InAl3N4 [P3m1], +1% uniaxial strain along [0001] by DFT-PBEsol (remark: without LO-TO splitting) -> highest zone-center phonon 799 cm-1